Calculated properties

Task: estimate the optB88-vdW//rev-vdW-DF2 result for c-[CH(SiH3)CHCHCHCH] adsorbed on NiSi2(111) with Si termination (remark: the same calculation in rev-vdW-DF2 missed its lab check).
Answer: adsorbate binding energy (negative = attractive) -1.37 eV and formation energy w.r.t. SiH4(g) + CH4(g) + H2(g) 4.59 eV

Q: What does HSE06-D3//r2SCAN+rVV10 give for atomic H on hydroxylated monoclinic ZrO2(001) bearing 7.5 bridging OH per square nanometre (adsorbate loading of 0.93 per nm²) (remark: not checked against measurements)?
A: The electronic adsorption energy ΔE_ads, exothermic negative is -0.83 eV and the energy of adsorption from half an isolated H2 molecule is 1.44 eV.

Q: What does ωB97M-V//r2SCAN+rVV10 give for SiMeCl3 adsorbed on hydroxylated anatase TiO2(001), with 4.7 terminal OH per nm² (non-dissociative adsorption, θ = 0.78 nm⁻²) (remark: not checked against measurements; the real surface's reconstruction is left out)?
A: The electronic adsorption energy ΔE_ads, exothermic negative is -0.84 eV.

Q: What does rev-vdW-DF2//r2SCAN+rVV10 give for SiH2(NHtBu)2 adsorbed on bare rutile SnO2(110) (non-dissociative adsorption, θ = 0.58 nm⁻²) (remark: not checked against measurements; depends on the slab's thickness; at best metastable, as a reacted form is lower in r2SCAN+rVV10)?
A: The electronic adsorption energy ΔE_ads, exothermic negative is -2.19 eV.